{"compound": "ordered Hf0.5Ti0.5O2", "space_group": "No. 18", "method": "r²SCAN", "unit-cell edge length a [Å]": 4.699, "unit cell dimension b [Å]": 5.081, "lattice parameter c [Å]": 5.624, "crystallographic density Dx [g/cm^3]": 7.181, "mean distance to the closest neighbouring atom [Å]": 1.956, "shortest interatomic distance [Å]": 1.902, "observed": "Hf0.5Ti0.5O2 (Pbcn): density = 7.21 g/cm³"}